DFT results

compound  symmetry  method  result
Fe2Ge3  Pcca  r²SCAN  number of electrons in occupied 3d states per Fe atom 7.0; DOS-weighted average of E − E_VBM over occupied Fe 3d states -2.12 eV; number of electrons in occupied 4s states per Ge atom 1.5; DOS-weighted average of E − E_VBM over occupied Ge 4s states -8.58 eV; number of electrons in occupied 4p states per Ge atom 2.7; DOS-weighted average of E − E_VBM over occupied Ge 4p states -3.89 eV
Hg₃GeO₂F₆  P3̄m1  r²SCAN+rVV10  number of electrons in occupied 2p states per O atom 5.1; DOS-weighted average of E − E_VBM over occupied O 2p states -2.43 eV; number of electrons in occupied 2p states per F atom 5.7; DOS-weighted average of E − E_VBM over occupied F 2p states -2.88 eV
YNi₄Sn  F4̄3m  r²SCAN  number of electrons in occupied 4d states per Y atom 2.5; centroid of the occupied Y 4d PDOS (EF = 0) -3.10 eV; number of electrons in occupied 3d states per Ni atom 8.9; centroid of the occupied Ni 3d PDOS (EF = 0) -1.87 eV; number of electrons in occupied 5s states per Sn atom 1.4; centroid of the occupied Sn 5s PDOS (EF = 0) -8.40 eV
BaAg₂As₂  I4/mmm  r²SCAN  number of electrons in occupied 5p states per Ba atom 6.0; centroid of the occupied Ba 5p PDOS (EF = 0) -14.05 eV; number of electrons in occupied 4d states per Ag atom 9.8; centroid of the occupied Ag 4d PDOS (EF = 0) -5.13 eV; number of electrons in occupied 4s states per As atom 1.8; centroid of the occupied As 4s PDOS (EF = 0) -11.26 eV
Pd5PtAu2  Pbam  r²SCAN  number of electrons in occupied 4d states per Pd atom 9.3; centroid of the occupied Pd 4d PDOS (EF = 0) -2.31 eV; number of electrons in occupied 5d states per Pt atom 9.0; centroid of the occupied Pt 5d PDOS (EF = 0) -2.68 eV; number of electrons in occupied 5d states per Au atom 9.7; centroid of the occupied Au 5d PDOS (EF = 0) -3.97 eV
K₂UO₂Br₄  C2/m  r²SCAN+rVV10  number of electrons in occupied 3p states per K atom 6.0; DOS-weighted average of E − E_VBM over occupied K 3p states -11.91 eV; number of electrons in occupied 6d states per U atom 1.9; DOS-weighted average of E − E_VBM over occupied U 6d states -2.91 eV; number of electrons in occupied 5f states per U atom 2.8; DOS-weighted average of E − E_VBM over occupied U 5f states -1.88 eV
NiPd₂Ga₈  C2/m  r²SCAN  number of electrons in occupied 3d states per Ni atom 8.9; centroid of the occupied Ni 3d PDOS (EF = 0) -2.54 eV; number of electrons in occupied 4d states per Pd atom 9.2; centroid of the occupied Pd 4d PDOS (EF = 0) -3.95 eV; number of electrons in occupied 4s states per Ga atom 1.1; centroid of the occupied Ga 4s PDOS (EF = 0) -6.42 eV
Ba₂PdZn₄Ga₃  P4̄m2  r²SCAN  number of electrons in occupied 4s states per Ga atom 1.6; centroid of the occupied Ga 4s PDOS (EF = 0) -6.02 eV; number of electrons in occupied 4p states per Ga atom 3.2; centroid of the occupied Ga 4p PDOS (EF = 0) -2.06 eV
Ba₄ZnPu₃O₁₂  P1̄  r²SCAN+U  number of electrons in occupied 5p states per Ba atom 5.9; DOS-weighted average of E − E_VBM over occupied Ba 5p states -11.93 eV; number of electrons in occupied 3d states per Zn atom 10; DOS-weighted average of E − E_VBM over occupied Zn 3d states -5.33 eV; number of electrons in occupied 6d states per Pu atom 1.6; DOS-weighted average of E − E_VBM over occupied Pu 6d states -3.73 eV
CsHo3Te5  Pnma  r²SCAN+rVV10  number of electrons in occupied 5p states per Cs atom 6.0; DOS-weighted average of E − E_VBM over occupied Cs 5p states -8.72 eV; number of electrons in occupied 5d states per Ho atom 1.9; number of electrons in occupied 5s states per Te atom 1.7; DOS-weighted average of E − E_VBM over occupied Te 5s states -10.43 eV; number of electrons in occupied 5p states per Te atom 4.7
La₅Sb₄S  Immm  r²SCAN+rVV10  number of electrons in occupied 5d states per La atom 2.0; number of electrons in occupied 4f states per La atom 0.2; centroid of the occupied La 4f PDOS (EF = 0) -1.83 eV; number of electrons in occupied 5s states per Sb atom 1.5; centroid of the occupied Sb 5s PDOS (EF = 0) -8.98 eV; number of electrons in occupied 5p states per Sb atom 3.7
RbAgZrSe₂S  P2₁/m  r²SCAN+rVV10  number of electrons in occupied 4p states per Rb atom 6.0; DOS-weighted average of E − E_VBM over occupied Rb 4p states -11.17 eV; number of electrons in occupied 4d states per Ag atom 9.8; DOS-weighted average of E − E_VBM over occupied Ag 4d states -4.31 eV; number of electrons in occupied 4d states per Zr atom 2.6; number of electrons in occupied 4p states per Se atom 4.8
CeRhPbH2  P63/mmc  r²SCAN  number of electrons in occupied 6s states per Pb atom 1.5; centroid of the occupied Pb 6s PDOS (EF = 0) -9.10 eV; number of electrons in occupied 6p states per Pb atom 2.5; centroid of the occupied Pb 6p PDOS (EF = 0) -2.58 eV; number of electrons in occupied 1s states per H atom 1.1; centroid of the occupied H 1s PDOS (EF = 0) -5.20 eV
Y₃GeTe₂  C2/m  r²SCAN+rVV10  number of electrons in occupied 4d states per Y atom 2.1; number of electrons in occupied 4s states per Ge atom 1.4; centroid of the occupied Ge 4s PDOS (EF = 0) -8.54 eV; number of electrons in occupied 4p states per Ge atom 3.3; centroid of the occupied Ge 4p PDOS (EF = 0) -2.07 eV; number of electrons in occupied 5s states per Te atom 1.6
NiPt₅Al₂  Pbam  r²SCAN  number of electrons in occupied 3d states per Ni atom 8.7; centroid of the occupied Ni 3d PDOS (EF = 0) -1.98 eV; number of electrons in occupied 5d states per Pt atom 9.0; centroid of the occupied Pt 5d PDOS (EF = 0) -3.66 eV; number of electrons in occupied 3p states per Al atom 2.1; centroid of the occupied Al 3p PDOS (EF = 0) -4.97 eV
Sc₄GeSiC₂  P6̄m2  r²SCAN  number of electrons in occupied 3d states per Sc atom 1.7; number of electrons in occupied 4s states per Ge atom 1.6; centroid of the occupied Ge 4s PDOS (EF = 0) -7.94 eV; number of electrons in occupied 4p states per Ge atom 2.9; centroid of the occupied Ge 4p PDOS (EF = 0) -1.99 eV; number of electrons in occupied 3p states per Si atom 3.0